Computed values

formula	symmetry	functional	remark	result	measured
TiVRu2	P4/mmm	r2SCAN meta-GGA	-	shear modulus (VRH average) 109.4 GPa; Hill Young's modulus EH 286.6 GPa; highest zone-center phonon frequency of the computed cell 313.9 cm^-1; alloy formation enthalpy from the Pm-3m parent compounds VRu and TiRu 10.11 meV/atom; isotropic Poisson ratio (VRH) 0.309; longitudinal acoustic velocity (polycrystalline average) 6.642 km/s	-
Co6ZnGaSn4	P6/mmm	PET-OMat-S (machine-learned potential)	-	shear modulus (VRH average) 37.02 GPa; Hill Young's modulus EH 100.3 GPa; C11 152.2 GPa; C12 119.7 GPa; C13 69.02 GPa; C33 210.8 GPa	-
SrPtZnAl2	I4mm	PET-OMat-S (machine-learned potential)	-	shear modulus (VRH average) 26.14 GPa; Hill Young's modulus EH 69.16 GPa; C11 88.54 GPa; C12 46.87 GPa; C13 55.05 GPa; C33 97.74 GPa	-
PbGe2SeTe2	P3m1	DFT-LDA	-	shear modulus (VRH average) 29.82 GPa; Hill Young's modulus EH 73.10 GPa; C11 101.7 GPa; C12 22.15 GPa; C13 28.18 GPa	-
Si2N2O	Cmc2_1	r2SCAN meta-GGA	-	shear modulus (VRH average) 102.3 GPa; Hill Young's modulus EH 245.9 GPa; isotropic Poisson ratio (VRH) 0.202; longitudinal acoustic velocity (polycrystalline average) 9.884 km/s; S-wave velocity of the polycrystalline material 6.043 km/s	shear modulus 92 GPa (ceramic, hot-pressed), Young's modulus 222 GPa (ceramic, hot pressed with 5 wt% MgO, 99% dense), Poisson's ratio 0.2 (ceramic, hot-pressed)
Na2HgSiS3Te	Cm	MACE-MPA-0 (machine-learned potential)	-	shear modulus (VRH average) 8.29 GPa; Hill Young's modulus EH 20.91 GPa; isotropic Poisson ratio (VRH) 0.262; longitudinal acoustic velocity (polycrystalline average) 2.582 km/s; S-wave velocity of the polycrystalline material 1.467 km/s; Debye temperature (elastic) 162.1 K	-
SrCu2O4	Pmna	DFT (PBEsol)	-	shear modulus (VRH average) 35.62 GPa; Hill Young's modulus EH 92.70 GPa; isotropic Poisson ratio (VRH) 0.301; longitudinal acoustic velocity (polycrystalline average) 5.064 km/s; S-wave velocity of the polycrystalline material 2.701 km/s	-
Hg4SSe3	Pm	Stillinger-Weber (force field)	-	shear modulus (VRH average) 20.02 GPa; Hill Young's modulus EH 53.60 GPa; highest zone-center phonon frequency of the computed cell 331.9 cm^-1; isotropic Poisson ratio (VRH) 0.339; longitudinal acoustic velocity (polycrystalline average) 3.177 km/s; S-wave velocity of the polycrystalline material 1.569 km/s	-
Cd5Mn3Se4Te4	R3m	MACE-MPA-0 (machine-learned potential)	not the ground state	shear modulus (VRH average) 12.75 GPa; Hill Young's modulus EH 34.45 GPa; C11 61.03 GPa; C12 30.91 GPa; C13 25.13 GPa; C33 62.58 GPa	-
Cd2Mg2SeTe3	Pmm2	PET-OMat-S (machine-learned potential)	-	shear modulus (VRH average) 13.41 GPa; Hill Young's modulus EH 35.87 GPa; isotropic Poisson ratio (VRH) 0.338; longitudinal acoustic velocity (polycrystalline average) 3.468 km/s; S-wave velocity of the polycrystalline material 1.716 km/s; Debye temperature (elastic) 177.9 K	-
Ba2SrSiCl2	Immm	optB88-vdW	-	shear modulus (VRH average) 13.74 GPa; Hill Young's modulus EH 34.76 GPa; isotropic Poisson ratio (VRH) 0.265; longitudinal acoustic velocity (polycrystalline average) 3.426 km/s; S-wave velocity of the polycrystalline material 1.938 km/s	-
MgHgSnPbP4	I-4	PET-MAD-S 1.6 (machine-learned potential)	-	shear modulus (VRH average) 24.22 GPa; Hill Young's modulus EH 63.95 GPa; C11 78.29 GPa; C12 50.83 GPa; C13 49.03 GPa; C33 78.72 GPa	-
AuInS2	R-3m	DFT (PBEsol)	-	shear modulus (VRH average) 14.95 GPa; Hill Young's modulus EH 41.71 GPa; C11 74.50 GPa; C12 36.16 GPa; C13 57.02 GPa	-
ZrAuGa	F-43m	DFT (PBEsol)	-	shear modulus (VRH average) 52.65 GPa; Hill Young's modulus EH 139.2 GPa; C11 180.2 GPa; C12 105.6 GPa; C44 66.32 GPa	-
Rh4Ni	Immm	MACE-MPA-0 (machine-learned potential)	-	shear modulus (VRH average) 121.8 GPa; Hill Young's modulus EH 317.3 GPa; isotropic Poisson ratio (VRH) 0.302; longitudinal acoustic velocity (polycrystalline average) 6.127 km/s; S-wave velocity of the polycrystalline material 3.263 km/s; Debye temperature (elastic) 454.2 K	-
ordered YAs0.75Sb0.25	Cmmm	PET-OMat-S (machine-learned potential)	-	shear modulus (VRH average) 43.52 GPa; Hill Young's modulus EH 108.0 GPa; isotropic Poisson ratio (VRH) 0.241; longitudinal acoustic velocity (polycrystalline average) 4.774 km/s; S-wave velocity of the polycrystalline material 2.788 km/s; Debye temperature (elastic) 310.6 K	-